| compound | space group | system | method | remark | apparent carrier concentration from the magnitude of the mean Hall coefficient at 295 K [×10²² cm⁻³] | Hall mobility per nanometre of carrier mean free path (T = 295 K) [cm² V⁻¹ s⁻¹] |
|---|---|---|---|---|---|---|
| HfCo3B2 | P6/mmm, no. 191 | after r2SCAN structural relaxation | PBEsol + Boltzmann transport with a constant mean free path | the same calculation in r2SCAN missed its lab check; the lattice has imaginary phonons at 295 K in one or more functionals; so anisotropic that a polycrystal's value can lie far from the mean | 11.6 | 0.463 |
| ZrPdSi | Pnma | r2SCAN structure, axes b < a < c | PBEsol + Boltzmann transport with a constant mean free path | the same calculation in r2SCAN missed its lab check | 0.347 | 1.33 |
| filled skutterudite BaOs4Sb12 | - | after r2SCAN structural relaxation | HSE06 + Boltzmann transport with a constant mean free path | the same calculation in r2SCAN missed its lab check | 0.863 | 1.88 |
| Zr2Au | I4/mmm, no. 139 | after r2SCAN structural relaxation | r²SCAN with spin–orbit coupling + Boltzmann transport with a constant mean free path | the same calculation in r2SCAN missed its lab check; the lattice has imaginary phonons at 295 K in one or more functionals | 1.58 | 1.94 |
| D022 VNi3 | I4/mmm | r2SCAN structure | r²SCAN + Boltzmann transport with a constant mean free path | this method missed its lab check | 11.5 | 0.452 |
| ZrCuSiAs | P4/nmm | r2SCAN structure | r²SCAN + Boltzmann transport with a constant mean free path | this method missed its lab check; the bands' parts of the mean Hall coefficient nearly cancel, so unequal scattering could change even its sign; so anisotropic that a polycrystal's value can lie far from the mean | 0.927 | 2.16 |
| Zr5Pb3Sn | P63/mcm, no. 193 | after r2SCAN structural relaxation | r²SCAN with spin–orbit coupling + Boltzmann transport with a constant mean free path | the same calculation in r2SCAN missed its lab check; so anisotropic that a polycrystal's value can lie far from the mean | 2.27 | 1.09 |
| Ti3Rh2In3 | P-62m | r2SCAN structure | r²SCAN + Boltzmann transport with a constant mean free path | this method missed its lab check; so anisotropic that a polycrystal's value can lie far from the mean | 0.634 | 3.55 |
| HfRhGe | P-62m, no. 189 | after r2SCAN structural relaxation | r²SCAN + Boltzmann transport with a constant mean free path | this method missed its lab check | 1.66 | 1.97 |
| AuPb2 | I4/mcm | r2SCAN structure | PBEsol + Boltzmann transport with a constant mean free path | the same calculation in r2SCAN missed its lab check | 7.98 | 0.516 |
| damiaoite (PtIn2) | - | after r2SCAN structural relaxation | r²SCAN with spin–orbit coupling + Boltzmann transport with a constant mean free path | the same calculation in r2SCAN missed its lab check | 9.25 | 0.689 |
| LuRuGe | Pnma | r2SCAN structure, axes b < a < c | r²SCAN with spin–orbit coupling + Boltzmann transport with a constant mean free path | the same calculation in r2SCAN missed its lab check; so anisotropic that a polycrystal's value can lie far from the mean | 1.32 | 3.12 |
| LaCu2Si2 | I4/mmm | r2SCAN structure | r²SCAN with spin–orbit coupling + Boltzmann transport with a constant mean free path | the same calculation in r2SCAN missed its lab check | 1.85 | 2.21 |
| Zr5AlSn3 | P63/mcm, no. 193 | after r2SCAN structural relaxation | r²SCAN with spin–orbit coupling + Boltzmann transport with a constant mean free path | the same calculation in r2SCAN missed its lab check; so anisotropic that a polycrystal's value can lie far from the mean | 4.10 | 0.671 |
| ZrCuGeAs | P4/nmm, no. 129 | after r2SCAN structural relaxation | r²SCAN + Boltzmann transport with a constant mean free path | this method missed its lab check; the bands' parts of the mean Hall coefficient nearly cancel, so unequal scattering could change even its sign; so anisotropic that a polycrystal's value can lie far from the mean | 0.522 | 3.21 |
| LuNiGe3 | Cmmm, no. 65 | relaxed using the r2SCAN functional, c the shortest axis and b the longest | r²SCAN with spin–orbit coupling + Boltzmann transport with a constant mean free path | the same calculation in r2SCAN missed its lab check; so anisotropic that a polycrystal's value can lie far from the mean | 10.6 | 0.285 |